We ran HSE06 on SrHfPdAs2 (space group I-4m2) (on the lattice of SrHfNiAs2) and found that its theoretical energy band gap is 0.29 eV. We ran PET-MAD-S 1.6+D3(BJ) (machine-learned potential) on Ag1 Cd1 Cu1 Ge1 S4 (space group #82) and found that its GH is 18.16 GPa, its Hill Young's modulus EH is 50.03 GPa, its elastic constant C11 is 84.99 GPa, its elastic constant C12 is 64.67 GPa, its elastic constant C13 is 59.69 GPa and its elastic constant C33 is 76.49 GPa.